DFT results

LaBO₃ (Pnma) / HSE / lattice thermal conductivity along a at 300 K by the Boltzmann equation in HSE06: 3.20 W/(m K) / lattice thermal conductivity along b at 300 K by the Boltzmann equation in HSE06: 3.13 W/(m K) / lattice thermal conductivity along c at 300 K by the Boltzmann equation in HSE06: 3.14 W/(m K) / free path beyond which half of the heat is carried at 300 K by the Boltzmann equation in HSE06: 13.7 nm / mean lattice thermal conductivity with one isotope of each element at 300 K by the Boltzmann equation in HSE06: 3.48 W/(m K) / share of the heat-carrying phonons' scattering that is by four-phonon collisions at 300 K by the Boltzmann equation in HSE06: 8.3 %
Cd₃Se₂S (Cc) / PBEsol, with HSE06's band energies / ambipolar mobility: 94 cm²/(V s)
CuCd₂InS₄ (I4̄2m) / r²SCAN / lattice thermal conductivity along a at 300 K by the Boltzmann equation in r2SCAN: 7.87 W/(m K) / lattice thermal conductivity along b at 300 K by the Boltzmann equation in r2SCAN: 7.87 W/(m K) / lattice thermal conductivity along c at 300 K by the Boltzmann equation in r2SCAN: 7.77 W/(m K) / free path beyond which half of the heat is carried at 300 K by the Boltzmann equation in r2SCAN: 173.1 nm / mean lattice thermal conductivity with one isotope of each element at 300 K by the Boltzmann equation in r2SCAN: 7.94 W/(m K) / share of the heat-carrying phonons' scattering that is by four-phonon collisions at 300 K by the Boltzmann equation in r2SCAN: 23.0 %
CuAu-type AgInS₂ / HSE / formation energy: -0.55 eV per atom
Ag₂HgSI₂ (Cmc2₁) / HSE / computed band gap: 2.27 eV
ThMn₂Ge₂ (I4/mmm) / r²SCAN / formation energy: -0.60 eV per atom
paraelectric LiNbO₃, (011̄8)-oriented surface / r²SCAN / ionization potential: 7.35 eV
pyrite-type SnO2 (Pa-3) / a photodiode's simulation (drift-diffusion, with HSE06's gap and AMSET on r2SCAN's bands) / photodiode bandwidth: 7.43 GHz / bandwidth-efficiency product: 7.43 GHz / saturation current density: 725.5 A/cm² / quantum efficiency at 248 nm: 100 %